chalcopyrite CdGeP2 (I-42d): calculated and measured properties

Lattice constant c: calculated: BLYP 11.23 Å; PBE+D3 10.81 Å; DFT-PBEsol 10.84 Å; r²SCAN+rVV10 10.79 Å; revPBE+D3 10.71 Å; r²SCAN-L 10.83 Å; vdW-DF2 11.27 Å; DFT-r2SCAN 10.83 Å; PBE0 10.83 Å; r²SCAN0 10.76 Å; r²SCAN+D4 10.79 Å; DFT (LDA) 10.77 Å; DFT-HSE06 10.84 Å; DFT-PBE 10.98 Å | experiment: 10.765 Å (chalcopyrite, single crystal, X-ray diffraction); 10.772 Å (chalcopyrite)
Band gap: calculated: AM05 0.87 eV; optB86b-vdW 0.70 eV; GW (G0W0@r²SCAN) 1.65 eV; DFT-HSE06 1.68 eV; r²SCAN+D3 1.35 eV; G0W0@PBE, on the r²SCAN structure 1.44 eV; PBE0 2.31 eV; DFT-PBEsol 0.81 eV; HSEsol 1.77 eV; DFT-r2SCAN 1.24 eV; mBJ 1.75 eV; r²SCAN0 2.64 eV; vdW-DF-cx 0.65 eV; DFT-PBE 0.62 eV | experiment: 1.8 eV (0 K)
Lattice thermal conductivity at 300 K: calculated: Boltzmann equation in PBEsol 13.4 W/(m K); DFT-PBEsol 13.9 W/(m K); Boltzmann equation in r²SCAN 14 W/(m K); Boltzmann equation in r²SCAN+rVV10 14.03 W/(m K); Boltzmann equation in the hybrid HSE06 15.5 W/(m K); Boltzmann equation in the hybrid HSE06, by the Boltzmann equation in HSE06 15.52 W/(m K); PET-OMat-S (machine-learned potential) 12.29 W/(m K); DFT-r2SCAN 14 W/(m K) | experiment: 0.11 W/(cm K), or 11 W/(m K) (thermal conductivity, polycrystal, 298.2 K, n-type, stoichiometric)